Computed values

CdSO4·H2O (P2_1/c, #14), Ag_Cd center | r2SCAN with HSE06 band edges | transition level ε(0/+) measured from the VBM: 0.87 eV | transition level ε(0/+) measured down from the CBM: 4.76 eV | transition level ε(-/0) measured from the VBM: 2.35 eV | transition level ε(-/0) measured down from the CBM: 3.27 eV
BiGaIr2S6 (P21/m), Si on the Ga site (Si_Ga) | DD-RSH-CAM | transition level ε(0/+) measured from the VBM: 1.71 eV | transition level ε(0/+) measured down from the CBM: 0.05 eV
ordered ZnGeAs<sub>0.5</sub>P<sub>1.5</sub> (C2), missing As atom | r2SCAN with HSE06 band edges (remark: further charges may be stable) | transition level ε(-/0) measured from the VBM: 0.65 eV | transition level ε(-/0) measured down from the CBM: 1.14 eV
beta-bismuth tetratitanate, missing O atom, on the 4i (0.06, 0, 0.67) site | DD-RSH-CAM (remark: further charges may be stable; By its imaginary polar vibration the perfect crystal would distort at 0 K, and these numbers are for the undistorted form) | transition level ε(0/2+) measured from the VBM: 3.35 eV | transition level ε(0/2+) measured down from the CBM: 1.00 eV
sodium lead iodide Na<sub>2</sub>PbI<sub>4</sub> (Cmmm), I interstitial | DD-RSH-CAM | transition level ε(0/+) measured from the VBM: 1.75 eV | transition level ε(0/+) measured down from the CBM: 2.64 eV | transition level ε(-/0) measured from the VBM: 2.85 eV | transition level ε(-/0) measured down from the CBM: 1.55 eV
CuAl3As2Se2 (P-4m2), O on As's site | HSE (remark: further charges may be stable) | transition level ε(-/+) measured from the VBM: 1.04 eV | transition level ε(-/+) measured down from the CBM: 0.99 eV
molybdenum sulfoselenide (P-6m2), missing S atom | r2SCAN+rVV10 with HSE06 band edges | transition level ε(-/0) measured from the VBM: 0.77 eV | transition level ε(-/0) measured down from the CBM: 0.22 eV
Ge3TeSe2 (P3m1), N on Te's site | HSE | transition level ε(-/0) measured from the VBM: 0.00 eV | transition level ε(-/0) measured down from the CBM: 0.69 eV
magnesium niobium oxide Mg<sub>3</sub>Nb<sub>2</sub>O<sub>8</sub> (Cmce), Nb interstitial | DD-RSH-CAM | transition level ε(4+/5+) measured from the VBM: 3.52 eV | transition level ε(4+/5+) measured down from the CBM: 4.43 eV | transition level ε(0/+) measured from the VBM: 6.09 eV | transition level ε(0/+) measured down from the CBM: 1.86 eV | transition level ε(3-/2-) measured from the VBM: 7.11 eV | transition level ε(3-/2-) measured down from the CBM: 0.84 eV
CuAu-I ordered In<sub>0.5</sub>Ga<sub>0.5</sub>As (P-4m2), missing Ga atom, ordered alloy structure | HSE (remark: v_Ga can rearrange into a lower defect) | transition level ε(2-/-) measured from the VBM: 0.33 eV | transition level ε(2-/-) measured down from the CBM: 0.30 eV | transition level ε(3-/2-) measured from the VBM: 0.55 eV | transition level ε(3-/2-) measured down from the CBM: 0.08 eV
2H-barium nickel trioxide (P6<sub>3</sub>/mmc), missing O atom | r2SCAN with HSE06 band edges | transition level ε(+/2+) measured from the VBM: 1.10 eV | transition level ε(+/2+) measured down from the CBM: 2.15 eV | transition level ε(0/+) measured from the VBM: 1.79 eV | transition level ε(0/+) measured down from the CBM: 1.46 eV | transition level ε(-/0) measured from the VBM: 2.46 eV | transition level ε(-/0) measured down from the CBM: 0.79 eV
C<sub>10</sub>H<sub>8</sub>Dy<sub>2</sub>N<sub>4</sub>O<sub>14</sub>S (C2/c), missing N atom | DD-RSH-CAM (remark: 4f levels left out) | transition level ε(0/+) measured from the VBM: 1.90 eV | transition level ε(0/+) measured down from the CBM: 4.42 eV | transition level ε(-/0) measured from the VBM: 4.61 eV | transition level ε(-/0) measured down from the CBM: 1.71 eV
NbSeCl<sub>3</sub> (P2/c), missing Cl atom, 4g (0.36, 0.29, 0.07) | HSE | transition level ε(0/+) measured from the VBM: 0.64 eV | transition level ε(0/+) measured down from the CBM: 1.17 eV
ternary skutterudite Ge3Ir2S3 (R-3), As on S's site, site 18f at 0.05 0.6 0.1 | HSE | transition level ε(-/0) measured from the VBM: 0.01 eV | transition level ε(-/0) measured down from the CBM: 1.58 eV
ordered AgGaSe<sub>1.5</sub>S<sub>0.5</sub> (C2), missing S atom | DD-RSH-CAM | transition level ε(0/2+) measured from the VBM: 0.87 eV | transition level ε(0/2+) measured down from the CBM: 1.24 eV | transition level ε(-/0) measured from the VBM: 1.81 eV | transition level ε(-/0) measured down from the CBM: 0.30 eV | transition level ε(2-/-) measured from the VBM: 2.09 eV | transition level ε(2-/-) measured down from the CBM: 0.02 eV
gallium titanium oxide Ga<sub>4</sub>TiO<sub>8</sub> (C2/m), Ni incorporated on the Ga sublattice, on the 4i (0.24, 0, 0.64) site | HSE | transition level ε(0/+) measured from the VBM: 1.14 eV | transition level ε(0/+) measured down from the CBM: 3.12 eV | transition level ε(-/0) measured from the VBM: 1.53 eV | transition level ε(-/0) measured down from the CBM: 2.73 eV | transition level ε(2-/-) measured from the VBM: 4.13 eV | transition level ε(2-/-) measured down from the CBM: 0.14 eV